hydroxylated monoclinic HfO2(-111), with 2.3 terminal OH and 2.3 bridging OH per nm², band of the Hf-O stretch of O bonded to Hf and Mo (mixed with the skeletal bend at Mo bonded to five O; the lower in wavenumber of 2 such; 3 modes per cell) at the reacting site after the step O-MoO2Cl* + H2O → O-MoO2(OH)* + HCl (earlier: MoO2Cl2 binds at O-H and loses Cl as HCl), 1.3 nm² cell by r²SCAN+rVV10 (remark: not checked against measurements; the product may have lower forms; less sure, as it couples to atoms that were held) -> IIR per cell (E ⊥ surface) 4.2 km/mol
clean InAs(110) surface, reaction Zn(C2H5)2(g) → ZnC2H5* + C2H5* (dissociative adsorption; ZnC2H5 goes to the As atom and C2H5 to the In atom) at two bonded surface atoms (bare In and bare As), A = 1.57 nm² per surface cell by r²SCAN+rVV10 -> zero-point energy correction to the activation energy from the adsorbed state 0.00 eV, zero-point vibrational contribution to the energy of the activated complex, relative to the separated reactants -0.01 eV, change in the pre-reaction adsorption energy on including ZPE -0.01 eV, ZPE contribution to the overall reaction energy, from the separated reactants to the product 0.01 eV
In-Ga-O in the amorphous phase (In:Ga at. ratio 1:1), Ga atom (bonded to 6 O at 1.93 to 2.34 Å), pristine, quenched model 6 by r²SCAN with semicore states (remark: such values missed their lab check; a learned potential made the glass) -> ⁷¹Ga quadrupole coupling constant (C_Q) 19.0 MHz
Ga-Zn-O in the amorphous phase (Ga:Zn at. ratio 5:1), O atom (bonded to 2 Ga and 1 Zn; 3.98 Å from the defect) at interstitial H (charge -1; as a hydroxyl; nearest metals Ga at 2.3 Å, Ga at 2.4 Å, Ga at 2.6 Å, Zn at 2.7 Å and Ga at 3.1 Å) by HSE06 on r²SCAN geometries (remark: such values missed their lab check; a learned potential made the glass; metals trap two of the electrons) -> ¹⁷O quadrupole coupling C_Q (eQV_zz/h) 5.61 MHz